Calculated properties

At the GLLB-SC level, SiH8 in I-4m2 (at 1 GPa) (remark: doubtful) shows an electron effective mass of 1.15 electron masses.
At the r²SCAN level, AgCd2GaS4 in Pmn21, no. 31 (-1.5% (001) biaxial strain) shows an electron effective mass of 0.17 electron masses.
According to r2SCAN+D3(BJ), indium selenoiodide in P3m1, no. 156 has an electron effective mass of 0.43 electron masses.
At the r2SCAN+D3(BJ) level, AlGa3S4Cl4 in Cm, no. 8 shows an electron effective mass of 0.44 electron masses.
At the mBJ level, Cu2InAlO4 in P2/m, no. 10 (at 4.5 GPa) shows an electron effective mass of 0.65 electron masses.
At the LDA level, Cs3AuGe4 in Pmmn, no. 59 shows an electron effective mass of 0.72 electron masses.
According to LDA, NaBrF in I4/mmm, no. 139 has an electron effective mass of 0.63 electron masses.
At the HSE06 level, Pb4CdS5 in I4, no. 79 shows an electron effective mass of 0.23 electron masses.
According to LAK, H4Hg2N2BrCl in Pmm2, no. 25 (-2.4% (001) biaxial strain) has an electron effective mass of 0.49 electron masses.
According to LDA, Ga2STe2 in Imm2 has an electron effective mass of 0.15 electron masses.
According to GLLB-SC, zinc-blende magnesium telluride (at 1.5 GPa) has an electron effective mass of 0.38 electron masses.
At the HSE06 level, LiZrRhSn in F-43m, no. 216 shows an electron effective mass of 2.23 electron masses.
At the rVV10 level, C10H20MgO12 in P-1, no. 2 (at 1 GPa) shows an electron effective mass of 1.98 electron masses.
According to non-SCC DFTB+LJ (tight binding), methane in I-43m, no. 217 (at 1.5 GPa) (remark: doubtful) has an electron effective mass of 2.46 electron masses.
At the HISS+SOC level, CBrN in R3m, no. 160 shows an electron effective mass of 0.89 electron masses.
According to GGA-PBEsol, Ba2MnB2O6 in C2/m, no. 12 (FM ordering) has an electron effective mass of 2.08 electron masses.